First-principles data

According to r2SCAN, Pd₂ThGe₂ in I4/mmm, No. 139 has a Bader partial charge averaged over Th sites of 1.88 e, a Bader partial charge averaged over Pd sites of -0.65 e and a Bader partial charge averaged over Ge sites of -0.29 e.

According to r2SCAN, MoPt12Al3 in P4/mmm has a Bader partial charge averaged over Mo sites of 1.29 e, a Bader partial charge averaged over Pt sites of -0.64 e and a Bader partial charge averaged over Al sites of 2.13 e.

At the r²SCAN+rVV10 level, K₂GeAs₂ in Ibam, No. 72 shows a Bader partial charge averaged over K sites of 0.78 e, a Bader partial charge averaged over Ge sites of 0.42 e and a Bader partial charge averaged over As sites of -0.99 e.

According to r²SCAN+rVV10, C5H4INO in P21/c has a Bader partial charge averaged over C sites of 0.31 e, a Bader partial charge averaged over H sites of 0.21 e, a Bader partial charge averaged over O sites of -1.21 e, a Bader partial charge averaged over N sites of -1.35 e and a Bader partial charge averaged over I sites of 0.14 e.

According to r²SCAN+rVV10, Tl2PoBr6 in P21/c has a Bader partial charge averaged over Tl sites of 0.72 e, a Bader partial charge averaged over Po sites of 1.64 e and a Bader partial charge averaged over Br sites of -0.51 e.

According to r2SCAN, AlIrMnTi in I4̄m2, No. 119 has a Bader partial charge averaged over Ti sites of 1.39 e, a Bader partial charge averaged over Mn sites of 0.11 e, a Bader partial charge averaged over Ir sites of -3.13 e and a Bader partial charge averaged over Al sites of 1.64 e.

At the r²SCAN+U+rVV10 level, Mn3BrCl7 in P3m1 shows a Bader partial charge averaged over Mn sites of 1.54 e, a Bader partial charge averaged over Br sites of -0.58 e and a Bader partial charge averaged over Cl sites of -0.57 e.

At the r2SCAN level, ZnSi23 in Pm-3n shows a Bader partial charge averaged over Zn sites of 0.21 e and a Bader partial charge averaged over Si sites of -0.01 e.

At the r2SCAN level, AgAl₃B₄O₁₂ in R32, No. 155 shows a Bader partial charge averaged over Ag sites of 1.13 e, a Bader partial charge averaged over Al sites of 2.61 e, a Bader partial charge averaged over B sites of 2.44 e and a Bader partial charge averaged over O sites of -1.56 e.

At the r2SCAN level, Sc4Mg5 in I4/mmm shows a Bader partial charge averaged over Sc sites of 0.66 e and a Bader partial charge averaged over Mg sites of -0.37 e.

At the r2SCAN level, Co₂Er₃Ge₄ in C2/m, No. 12 shows a Bader partial charge averaged over Er sites of 1.54 e, a Bader partial charge averaged over Co sites of -0.38 e and a Bader partial charge averaged over Ge sites of -0.96 e.

At the r²SCAN+rVV10 level, CsSbSe₂ in P2₁/c, No. 14 shows a Bader partial charge averaged over Cs sites of 0.80 e, a Bader partial charge averaged over Sb sites of 0.90 e and a Bader partial charge averaged over Se sites of -0.85 e.